DFT results

[r²SCAN+U+rVV10 shifted to the HSE06 gap] K2MnGeBr6 (R-3): n⊥c (λ = 589 nm) = 2.17, index of refraction for c-polarized light (589 nm) = 2.14
[r²SCAN+rVV10 shifted to the HSE06 gap] C17H12Cl2N2O2Pb (P-1): index of refraction at 589 nm along a principal axis tilted 26° from a = 1.76, refractive index at 589 nm for light polarized at 19° to b = 1.94, principal refractive index at 589 nm (axis inclined 32° to c) = 2.01
[r²SCAN+U shifted to the HSE06 gap] NaSr2UF8 (I4/mmm): n⊥c (λ = 589 nm) = 1.52, index of refraction for c-polarized light (589 nm) = 1.53
[r²SCAN shifted to the HSE06 gap] BaCuInF7 (C2/c): principal refractive index at 589 nm (axis inclined 51° to c) = 1.48, refractive index along the b axis at 589 nm = 1.52, index of refraction at 589 nm along a principal axis tilted 14° from a = 1.52
[r²SCAN+rVV10 shifted to the HSE06 gap] PbSmCuSe3 (Cmcm): na(589 nm) = 3.76, refractive index along the b axis at 589 nm = 3.42, index of refraction for c-polarized light (589 nm) = 3.41
[r²SCAN shifted to the HSE06 gap] Cs3Ba(AsO4)2 (C2/m): refractive index along the b axis at 589 nm = 1.70, principal refractive index at 589 nm (axis inclined 21° to c) = 1.72, index of refraction at 589 nm along a principal axis tilted 29° from a = 2.48
[r²SCAN+rVV10 shifted to the HSE06 gap] C9H10N2 (P21): refractive index along the b axis at 589 nm = 1.70, index of refraction at 589 nm along a principal axis tilted 7° from a = 1.78, index of refraction at 589 nm almost perpendicular to the ab-plane = 1.84
[r²SCAN shifted to the HSE06 gap] ZnTiNb2O8 (P2): refractive index along the b axis at 589 nm = 2.26, principal refractive index at 589 nm (axis inclined 36° to c) = 2.38, index of refraction at 589 nm along a principal axis tilted 37° from a = 2.48
[r²SCAN+rVV10 shifted to the HSE06 gap] Ag2InCl5 (Cm): principal refractive index at 589 nm (axis inclined 27° to c) = 1.84, refractive index along the b axis at 589 nm = 1.93, index of refraction at 589 nm along a principal axis tilted 10° from a = 1.95
[r²SCAN+rVV10 shifted to the HSE06 gap] C6H9NO6 (Cc): refractive index at 589 nm nearly normal to the bc plane = 1.59, principal refractive index at 589 nm (axis inclined 7° to c) = 1.60, refractive index along the b axis at 589 nm = 1.66
[r²SCAN+rVV10 shifted to the HSE06 gap] RbLiU2Se5 (I4/mcm): n⊥c (λ = 589 nm) = 2.74, index of refraction for c-polarized light (589 nm) = 2.70
[r²SCAN shifted to the HSE06 gap] CaVSeO6 (P-31c): n⊥c (λ = 589 nm) = 2.22, index of refraction for c-polarized light (589 nm) = 1.93
[r²SCAN shifted to the HSE06 gap with spin–orbit coupling] FrLiPo (P4/nmm): n⊥c (λ = 589 nm) = 2.66, index of refraction for c-polarized light (589 nm) = 2.70
[r²SCAN shifted to the HSE06 gap with spin–orbit coupling] Bi2GaAlO6 (P21/c): refractive index along the b axis at 589 nm = 2.60, index of refraction at 589 nm along a principal axis tilted 16° from a = 2.66, principal refractive index at 589 nm (axis inclined 51° to c) = 2.66
[r²SCAN shifted to the HSE06 gap] Sr6Bi2Al12O27 (R3): n⊥c (λ = 589 nm) = 1.77, index of refraction for c-polarized light (589 nm) = 1.78
[r²SCAN+rVV10 shifted to the HSE06 gap] C8H18N4O6 (P21/c): index of refraction at 589 nm along a principal axis tilted 14° from a = 1.51, refractive index along the b axis at 589 nm = 1.62, principal refractive index at 589 nm (axis inclined 26° to c) = 1.68
[r²SCAN shifted to the HSE06 gap] Ag2HfF6 (C2/c): principal refractive index at 589 nm (axis inclined 31° to c) = 1.67, refractive index along the b axis at 589 nm = 1.68, index of refraction at 589 nm along a principal axis tilted 36° from a = 1.70
[r²SCAN shifted to the HSE06 gap with spin–orbit coupling] Cs2U2O7 (C2/m): refractive index along the b axis at 589 nm = 1.87, RI (λ = 589 nm, ⊥ ab plane) = 1.95, na(589 nm) = 1.97
[r²SCAN shifted to the HSE06 gap] LaPN2 (C2/c): principal refractive index at 589 nm (axis inclined 57° to c) = 2.26, refractive index along the b axis at 589 nm = 2.50, index of refraction at 589 nm along a principal axis tilted 31° from a = 2.76
[r²SCAN+rVV10 shifted to the HSE06 gap] MgRu2O8 (P1): principal refractive index at 589 nm (axis inclined 37° to c) = 1.92, principal refractive index at 589 nm (axis inclined 57° to c) = 2.21, refractive index at 589 nm for light polarized at 30° to b = 2.37
[r²SCAN shifted to the HSE06 gap] RbAg2PS4 (I-42m): n⊥c (λ = 589 nm) = 2.45, index of refraction for c-polarized light (589 nm) = 2.31
[r²SCAN+rVV10 shifted to the HSE06 gap] AgNb2F12 (P-1): principal refractive index at 589 nm (axis inclined 37° to c) = 1.58, refractive index at 589 nm for light polarized at 12° to b = 1.67, index of refraction at 589 nm along a principal axis tilted 47° from a = 1.68
[r²SCAN+U+rVV10 shifted to the HSE06 gap] RbTi2Br6 (C2/m): refractive index along the b axis at 589 nm = 1.51, index of refraction at 589 nm almost perpendicular to the ab-plane = 1.88, index of refraction at 589 nm along a principal axis tilted 8° from a = 1.92
[r²SCAN+rVV10 shifted to the HSE06 gap] CH3Cl3Sn (Pnma): na(589 nm) = 1.78, refractive index along the b axis at 589 nm = 1.74, index of refraction for c-polarized light (589 nm) = 1.75